Simulation summary

formula & system & functional & remark & result \\
\hline
low-density non-crystalline InGaZnO$_{4}$ (mass density 5.53 g/cm³) & O atom (neighbours Zn at 1.91 Å (which has 4 O), Zn at 2.07 Å (5 O), In at 2.14 Å (4 O), In at 2.23 Å (5 O); 2.37 Å from the defect) at an O vacancy (charge +1; the missing O was bonded to 2 In and 2 Zn; nearest metals In at 1.9 Å, In at 2.2 Å, Zn at 2.4 Å, Zn at 3.1 Å and Zn at 3.6 Å) & HSE06 on r2SCAN geometries & not checked against measurements; a learned potential made the glass; this form is never the stable one in HSE06 & isotropic ¹⁷O hyperfine coupling -61.6 MHz; principal ¹⁷O hyperfine value (smallest in size) -52.5 MHz; principal ¹⁷O hyperfine value (middle in size) -53.9 MHz; principal ¹⁷O hyperfine value (largest in size) -78.3 MHz \\
clean p(2×2)-reconstructed Si$_{0.5}$Ge$_{0.5}$(100) surface with asymmetric dimers & reaction Si2H6 → SiH3* + SiH3*, 1.22 nm² supercell, gas pressure 10 Pa & transition-state theory on HSE06-D3(BJ)//r2SCAN+rVV10 & r2SCAN+rVV10 missed its lab check on sticking probabilities; a lower path may exist; one random arrangement of the alloy; with estimated vibrations & log10 of the rate constant of the reaction from the adsorbed state in s⁻¹ (250 °C) 3.9 \\